DFT results

In₄P₃As (space group P3m1, #156), silicon substitutional on arsenic (Si_As) (site 1 of 2), site fraction 1/6 | MACE-MPA-0 (machine-learned potential) | energy of substitution 1.26 eV
A15 niobium-tin (space group Pm3̄n, #223), copper substitutional on niobium (Cu_Nb), site fraction 1/24 | r²SCAN+SOC | electronic density of states near the Fermi level (within about 0.4 eV) 0.902 states/eV per atom
Pb₅Sn₂Se₂Te₅ (space group Cm, #8) | r2SCAN | calculated maximum bandgap in the neighbourhood of the Fermi energy 0.615 eV | calculated E_LUMO − E_HOMO 0.615 eV
EuTaO4 (space group C2/c), F substituting for O (3-fold site), 1 in 16 | r2SCAN | electronic density of states near the Fermi level (within about 0.4 eV) 0.248 states/eV per atom | spin polarization near the Fermi level 100 % | total magnetic moment per cell 25 Bohr magnetons | largest atomic spin magnetic moment 6.237 Bohr magnetons
NaAg₂AlF₆ (space group R3̄, #148), neutral lithium at an interstitial site (Liᵢ), vs. pure elements, 30 atoms/cell | LDA (remark: doubtful: it includes the strain energy of another functional's geometry) | defect formation energy -1.11 eV
Fe₂Ni₃Cu (space group P4/mmm, #123), (110)-oriented surface, film 10.5 angstroms in thickness | r2SCAN | surface energy γ 2.38 J/m^2
PdCu₂ (space group I4/mmm, #139), (001)-oriented surface, film 13.4 angstroms in thickness | TM | calculated Eg 0.00 eV
Sc₈C₄N (space group R3̄m, #166) | PBEsol | VRH shear modulus G 69.15 GPa | polycrystalline Young's modulus (Hill) 171.4 GPa | stiffness matrix element C11 231.1 GPa | stiffness matrix element C12 68.79 GPa | stiffness matrix element C13 50.56 GPa | stiffness matrix element C33 192.0 GPa